First-principles data

trigonal AlIn2NSb2 (P3m1, No. 156) | optB88-vdW | density of states within about 0.2 eV of the Fermi level 0.210 states/eV per atom